DFT results

unsupported (001) nanosheet of 6 cation layers taken from the θ polymorph of Al2O3 (C2/m), indexed with a = 11.8 Å, b = 2.9 Å, c = 5.6 Å, (2×1) slab, each surface with 5 adsorbed H2O per 34 Å² by LDA on r2SCAN+rVV10 geometries (remark: not checked against measurements) => energy with respect to the bulk α phase (corundum, R-3c) and gas-phase H2O at 0 K -201.1 meV per cation, energy of the crystal that it was cut from relative to the bulk α (corundum, R-3c) phase 127.8 meV per cation